Be4I5Br3 (P1), -1.5% biaxial strain in the (001) plane by GLLB-SC -> electron effective mass m* 0.89 m₀
4H-ZnS, +3% biaxial (0001) strain at constant perpendicular cell length by PBE -> electron effective mass m* 0.16 m₀; vs experiment: unstrained ZnS (hexagonal (C6v)): electron mass 0.28 m_e (single crystal)
rhombohedral Al1 In1 O3 (R-3c) by r²SCAN -> electron effective mass m* 0.31 m₀
monoclinic Cd3 S1 Se1 Te1 (Cm) by mBJ -> electron effective mass m* 0.19 m₀
monoclinic ordered Hg0.5Zn0.5S (Cm), +1.6% (001) biaxial strain by PBEsol -> electron effective mass m* 0.06 m₀
ScAlO3 perovskite, +1.5% [001] uniaxial strain by PBEsol (remark: doubtful: the differences between the cells may be largely numerical noise or rounding) -> electron effective mass m* 2.80 m₀
Zn2SSe (P3m1), -0.8% biaxial strain in the (0001) plane by LDA -> electron effective mass m* 0.13 m₀
β-tridymite SiO2, +0.8% (10-10) biaxial strain by GLLB-SC -> electron effective mass m* 0.62 m₀; vs experiment: SiO2 (amorphous): electron mass 0.5 m_e (film, tunnelling effective mass, thermally grown thin oxide, Fowler-Nordheim tunnelling)
Pb2SnTiO6 (P4mm) by PBEsol -> electron effective mass m* 0.52 m₀
S1 Se5 Sn3, nanosheet, +2% in-plane biaxial strain by PBEsol (remark: doubtful) -> electron effective mass m* 0.33 m₀
monoclinic Pb3 Se1 Te4 Zn2 (C2/m) by mBJ -> electron effective mass m* 0.28 m₀
Ga2ScAlO6 (P1) by PBEsol -> electron effective mass m* 0.35 m₀
monoclinic ordered CdS0.25Se0.25Te0.5 (Pm), under 2 GPa by PW91 -> electron effective mass m* 0.06 m₀
chalcopyrite CdSiP2, constrained to the CdSiAs2 lattice by PBEsol -> electron effective mass m* 0.09 m₀
monoclinic As2 Br2 Sc1 V1 (Pm), +1.5% [010] uniaxial strain by LDA (remark: doubtful) -> electron effective mass m* 1.54 m₀
CuMnO2 (P-1) by PBEsol (remark: doubtful: the k-points may have missed a band edge, or a crossing of bands) -> electron effective mass m* 0.81 m₀
Ga5AlAs6 (Cm) by PBE -> electron effective mass m* 0.03 m₀
GeSiO4 (Cm), -1% biaxial strain in the (100) plane by PBEsol -> electron effective mass m* 0.65 m₀
rhombohedral ordered Cd0.2Mg0.8S0.6Se0.4 (R3m) by optB88-vdW -> electron effective mass m* 0.22 m₀
LaScAl2O6 (R32) by PBE -> electron effective mass m* 2.11 m₀
β-Si3N4 (P63/m) by PBE -> electron effective mass m* 0.49 m₀; vs experiment: Si3N4 (amorphous): electron mass 0.5 m_e (film, approximate value)
rhombohedral As1 Li2 Nb1 O6 (R3), +1.5% [0001] uniaxial strain by PBEsol -> electron effective mass m* 1.09 m₀
CsRbH2 (P4/mmm) by PBE -> electron effective mass m* 0.41 m₀
cubic Bi4 Mg3 Y2 (P-43m) by PBE -> electron effective mass m* 0.13 m₀
B2 CsAu, under 4 GPa by LDA -> electron effective mass m* 0.18 m₀
rhombohedral Al2 Se3 (R3) by r²SCAN -> electron effective mass m* 0.21 m₀
In3ScO6 (R-3), R-3 order with 50% unlike pairs by PBE -> electron effective mass m* 0.25 m₀
trigonal ordered W0.5Mo0.5S1.75Se0.25 (P3m1), +2% (0001) biaxial strain by LDA (remark: doubtful: the gap is so narrow that the bands may be inverted) -> electron effective mass m* 0.61 m₀
Fe2P-type BaCl2, -0.5% [11-20] uniaxial strain by LDA -> electron effective mass m* 0.56 m₀
tetragonal Cu2 S4 Zn1 Zr1 (I-42m) by PBEsol (remark: doubtful) -> electron effective mass m* 0.71 m₀
Ta3VO10 (Pm), +3% biaxial strain in the (001) plane by PBE (remark: doubtful) -> electron effective mass m* 3.83 m₀
tetragonal C5 Si4 Zr1 (I-4) by PBE -> electron effective mass m* 0.86 m₀